{"formula": "monoclinic HfO2(001) on amorphous SiO2", "case": "O vacancy (charge +2; 3.4 Å into the amorphous SiO2 from the interface; nearest its centre are O at 2.5 Å, Si at 2.6 Å and O at 3.1 Å) in a stack", "xc": "PBEsol on HSE06 geometries", "remark": "atoms' shifts narrowly missed their lab check; one small model of the interface; atoms move off their sites", "initial-state Si 2p binding-energy shift caused by the defect (one atom 3.5 Å from the defect's centre) [eV]": 1.10, "initial-state O 1s binding-energy shift caused by the defect (one atom 3.6 Å from the defect's centre, the lower in value of 2 sorts there) [eV]": 0.54, "initial-state O 1s binding-energy shift caused by the defect (one atom 3.6 Å from the defect's centre, the higher in value of 2 sorts there) [eV]": 1.03, "initial-state O 1s binding-energy shift caused by the defect (one atom 3.7 Å from the defect's centre, the lower in value of 2 sorts there) [eV]": 0.73, "initial-state O 1s binding-energy shift caused by the defect (one atom 3.7 Å from the defect's centre, the higher in value of 2 sorts there) [eV]": 1.36, "initial-state Si 2p binding-energy shift caused by the defect (one atom 3.8 Å from the defect's centre, the 3rd highest in value of 3 sorts there) [eV]": -0.08}
{"formula": "SiO2 on Si(110)", "case": "interstitial H (charge +1; 0.1 Å into the amorphous SiO2 from the interface; nearest its centre are H at 0.0 Å, Si at 1.5 Å and O at 2.3 Å) in a stack", "xc": "PBEsol on HSE06 geometries", "remark": "atoms' shifts narrowly missed their lab check; one small model of the interface", "initial-state Si 2p binding-energy shift caused by the defect (one atom 1.5 Å from the defect's centre) [eV]": 0.70, "initial-state O 1s binding-energy shift caused by the defect (one atom 2.3 Å from the defect's centre) [eV]": 0.30, "initial-state O 1s binding-energy shift caused by the defect (one atom 2.5 Å from the defect's centre) [eV]": 2.37, "initial-state O 1s binding-energy shift caused by the defect (one atom 2.8 Å from the defect's centre) [eV]": 0.91, "initial-state Si 2p binding-energy shift caused by the defect (one atom 2.9 Å from the defect's centre) [eV]": 1.19, "initial-state Si 2p binding-energy shift caused by the defect (mean over 2 atoms 3.1 Å from the defect's centre) [eV]": 0.36}
{"formula": "pseudomorphic Si0.5Ge0.5 layer on the Si(001) substrate", "case": "Si vacancy (charge -2; 4.9 Å into the Si0.5Ge0.5 from the interface; nearest its centre are Si at 1.8 Å, Si at 1.9 Å and Ge at 2.0 Å) in a stack", "xc": "PBEsol on HSE06 geometries", "remark": "atoms' shifts narrowly missed their lab check; one small model of the interface", "initial-state Si 2p binding-energy shift caused by the defect (one atom 1.8 Å from the defect's centre) [eV]": 0.14, "initial-state Si 2p binding-energy shift caused by the defect (one atom 1.9 Å from the defect's centre) [eV]": 0.11, "initial-state Ge 2p binding-energy shift caused by the defect (mean over 2 atoms 2.0 Å from the defect's centre) [eV]": -0.80, "initial-state Si 2p binding-energy shift caused by the defect (one atom 3.5 Å from the defect's centre) [eV]": -0.06, "initial-state Ge 2p binding-energy shift caused by the defect (one atom 3.5 Å from the defect's centre) [eV]": -0.27, "initial-state Si 2p binding-energy shift caused by the defect (one atom 3.7 Å from the defect's centre) [eV]": -0.34}
{"formula": "HfO2/SiO2/(001) Si heterostructure", "case": "O vacancy (charge 0; 0.2 Å into the Si from the Si/SiO2 interface at the channel's lower face; nearest its centre are Si at 1.3 Å, Si at 1.3 Å and O at 2.3 Å) in a stack", "xc": "PBEsol on HSE06 geometries", "remark": "atoms' shifts narrowly missed their lab check; one small model of the interface", "initial-state Si 2p binding-energy shift caused by the defect (one atom 3.0 Å from the defect's centre, the higher in value of 2 sorts there) [eV]": 0.10, "initial-state Si 2p binding-energy shift caused by the defect (mean over 2 atoms 3.1 Å from the defect's centre) [eV]": 0.08, "initial-state Si 2p binding-energy shift caused by the defect (one atom 3.2 Å from the defect's centre) [eV]": 0.12, "initial-state Si 2p binding-energy shift caused by the defect (one atom 3.3 Å from the defect's centre) [eV]": -0.03, "initial-state Si 2p binding-energy shift caused by the defect (one atom 3.5 Å from the defect's centre) [eV]": -0.09, "initial-state O 1s binding-energy shift caused by the defect (one atom 3.6 Å from the defect's centre) [eV]": 0.06}